Simulation summary

[HSE06 hybrid DFT] tetragonal cadmium arsenide (CdAs2) [I4122]: calculated energy gap = 0.92 eV [lab value: band gap = 1.0 eV (tetragonal)]
[r2SCAN+rVV10] orthorhombic Ca2HgAsP [Cmc21]: heat of formation = -1.01 eV per atom
[r2SCAN meta-GGA] La2Ti2O7 pyrochlore (110) surface: surface energy = 1.38 J m-2
[strained cells' stresses (r2SCAN+rVV10)] monoclinic FeInGa2 intermetallic [P21/c], temperature: 300, bands: hse06, carriers: holes, doping: 19: longitudinal elastic modulus (AMSET input) = 199 GPa
[ensemble Monte Carlo (on r2SCAN's valleys corrected by HSE06)] orthorhombic silver gallium sulfide (AgGaS2) [Pmc21], bands: hse06, direction: fastest, kelvin: 300, field: 100, length: 50: average electron velocity over the first 50 nm at 100 kV/cm = 2.51 10⁷ cm/s, MC-simulated electron mobility μ_n along the applied field = 610 cm² V⁻¹ s⁻¹
[r2SCAN meta-GGA] monoclinic Mg2Ge3O8 [C2/m], temperature: 300: lattice thermal conductivity κ_L in the c direction at 300 K from the phonon BTE with the r2SCAN functional = 24.44 W/m·K
[Ziman's formula (on r2SCAN's electron-phonon coupling, with PBEsol's spin-orbit correction)] orthorhombic yttrium tin silicide (YSnSi) [Cmcm], spin-orbit: if heavy: relative increase in electron-phonon resistivity with temperature at 300 K in r²SCAN (spin-orbit correction included, if any) = 0.360 % per K
[r2SCAN meta-GGA] Cu2SO4 [Fddd], element: O, hole: whole: energy of the first peak relative to the first inflection point = 2.8 eV
[HSE06 hybrid DFT] rhombohedral MoB2S4 [R-3m]: calculated energy gap = 1.68 eV
[r2SCAN meta-GGA] RuRh3Be16Al4 [R3m]: phonon-limited resistivity at 300 K along the most conductive direction (r2SCAN) = 19.46 uOhm cm, ratio of the largest to the smallest principal resistivity calculated with r2SCAN = 1.12, phonon-limited resistivity at 77 K from the Ziman formula (r2SCAN) = 0.92 uOhm cm, phonon-limited temperature coefficient of resistivity α (300 K) = 0.530 % per K, Drude relaxation time at 300 K (r2SCAN) = 34.2 fs, plasma energy ħω_p (r2SCAN) = 2.66 eV
[AMSET without the carriers' screening of phonons (r2SCAN's bands fitted to HSE06's, with spin-orbit coupling)] cubic rubidium copper scandium chloride (Rb2CuScCl6) [Fm-3m], temperature: 300, bands: hse06, carriers: electrons, doping: 19: Seebeck coefficient calculated with AMSET at 300 K and an electron concentration of 10¹⁹ cm⁻³ = -577 μV/K, maximum n-type power factor at 300 K (AMSET) = 1.2 μW/(cm K²), AMSET-calculated best-axis power factor (PF) at 300 K, maximized over electron concentration = 1.2 μW/(cm K²), n-type power factor anisotropy at 300 K (AMSET, best-axis peak over worst-axis value at the same doping) = 1.0, peak dimensionless figure of merit for electron carriers at 300 K with an assumed phonon thermal conductivity κ_ph = 0.04
[DFT-LDA] tetragonal rhenium silicide (Re5Si3) [I4/mcm]: net magnetization = 0.00 μB per atom